DFT results

Pb2Cd2Se2TeS in Pc, periodic 2/2 multilayer by DFT-r2SCAN => me* 0.21 m₀
InGaAl2As3Sb in P1, periodic 1/1 multilayer by PET-MAD-S 1.6 (machine-learned potential) => heat of formation -0.42 eV per atom